gaseous YCl3(SMe2), name: trichloro(dimethyl sulfide)yttrium / ωB97X-D3(BJ) / Hirshfeld charge on the Y atom: 0.61 e / least positive Hirshfeld charge on one Cl atom: -0.32 e / most positive Hirshfeld charge on one Cl atom: -0.31 e / Hirshfeld charge on the dimethyl sulfide ligand: 0.33 e
gaseous Y(NH2)3⁺, doublet, cation of: triamidoyttrium / ωB97X-D3(BJ) / Hirshfeld charge on the Y atom: 1.15 e / least positive Hirshfeld charge on one amido ligand: -0.19 e / most positive Hirshfeld charge on one amido ligand: 0.03 e / Hirshfeld spin population on the Y atom: -0.02 / lowest Hirshfeld spin population on one amido ligand: 0.00 / highest Hirshfeld spin population on one amido ligand: 0.53
gaseous YCl2(SH)⁺, doublet, cation of: dichloro(sulfanyl)yttrium / ωB97X-D3(BJ) / Hirshfeld charge on the Y atom: 1.05 e / least positive Hirshfeld charge on one Cl atom: -0.19 e / most positive Hirshfeld charge on one Cl atom: -0.15 e / Hirshfeld charge on the sulfanyl ligand: 0.29 e / Hirshfeld spin population on the Y atom: 0.01 / lowest Hirshfeld spin population on one Cl atom: 0.00
gaseous Y(SH)3⁻, doublet, anion of: tris(sulfanyl)yttrium / ωB97X-D3(BJ) / Hirshfeld charge on the Y atom: 0.17 e / least positive Hirshfeld charge on one sulfanyl ligand: -0.39 e / most positive Hirshfeld charge on one sulfanyl ligand: -0.38 e / Hirshfeld spin population on the Y atom: 0.86 / lowest Hirshfeld spin population on one sulfanyl ligand: 0.02 / highest Hirshfeld spin population on one sulfanyl ligand: 0.06
gaseous YMe2(OH), name: hydroxodimethylyttrium / ωB97X-D3(BJ) / Hirshfeld charge on the Y atom: 0.98 e / Hirshfeld charge on each methyl ligand: -0.33 e / Hirshfeld charge on the hydroxo ligand: -0.31 e
gaseous YI3⁺, doublet, cation of: yttrium triiodide / ωB97X-D3(BJ) / Hirshfeld charge on the Y atom: 0.84 e / least positive Hirshfeld charge on one I atom: -0.07 e / most positive Hirshfeld charge on one I atom: 0.11 e / Hirshfeld spin population on the Y atom: 0.01 / lowest Hirshfeld spin population on one I atom: 0.00 / highest Hirshfeld spin population on one I atom: 0.49
gaseous YCl3, name: yttrium trichloride / ωB97X-D3(BJ) / Hirshfeld charge on the Y atom: 0.87 e / Hirshfeld charge on each Cl atom: -0.29 e
gaseous YH(vinyl)2⁺, doublet, rearranged, cation of: hydridodivinylyttrium / ωB97X-D3(BJ) / Hirshfeld charge on the Y atom: 1.05 e / Hirshfeld spin population on the Y atom: 0.31